Computed values

## LaAl3O6 (C2/c, monoclinic), (110) surface, outermost layer O, subsurface LaAlO2
r2SCAN results
change in distance of the outermost O atoms from the slab midplane on relaxation: -0.15 Å